Simulation summary

r2SCAN on HSE06 geometries predicts that a substitutional Tl impurity in Si-I (0 charge state, S = 1/2, near-C3v symmetry) (remark: probably depends on the cell's size) has a N↑ − N↓ summed over all Si atoms of 0.93 electrons and a N↑ − N↓ summed over all Tl atoms of 0.07 electrons.